First-principles data

According to derived from r2SCAN and from the RPA on formation and cohesion (on r2SCAN's orbitals), hexagonal hafnium disilicide (P6<sub>4</sub>22, #181) has a RPA–DFT formation energy discrepancy of 0.06 eV/atom.
According to r2SCAN+rVV10, cubic BiInLi<sub>2</sub> (Fm-3m, #225) has a net magnetization of 0.00 Bohr magnetons per atom.
At the HSE06, with r2SCAN's spin-orbit correction level, monoclinic SnGe<sub>2</sub>O<sub>6</sub> (C2/c, #15) shows a calculated bandgap of the PV cell absorber of 4.22 eV.
At the r2SCAN+rVV10 level, K2NaInSb2 (Cmce) shows a ΔH<sub>f</sub> of -0.62 eV/atom.
At the DFT-r2SCAN level, ullmannite-type PdSbS (P2<sub>1</sub>3, #198) shows a net magnetization of 0.00 Bohr magnetons per atom.
At the DFT-HSE06 level, SnTe5 (P-3m1) shows a calculated E<sub>gap</sub> of 0.00 eV.
At the derived from diffusion Monte Carlo on cohesion (with LDA's fixed nodes) and from the RPA on formation and cohesion (on r2SCAN's orbitals) level, monoclinic strontium dialuminate (C2/c, #15) shows a RPA underbinding in the cohesive energy of 0.28 eV/atom.
According to an optimally tuned hybrid (PBE-based), magnesium aluminate spinel has a calculated smallest vertical gap minus fundamental gap at the optimally tuned hybrid level of 0.01 eV, a tuned short-range exact-exchange mixing parameter of 36.0 % and a quadratic spread of the Wannier function used to tune the functional of 0.86 Å².